Q: What does SCAN give for Hf3ZrIn2C2 [P3m1]?
A: The density of states within about 0.2 eV of the Fermi level is 0.243 states/eV per atom.

Q: What does hybrid DFT (HSE06) give for PtNi3Se6 [#146]?
A: The formation energy is -0.28 eV/atom.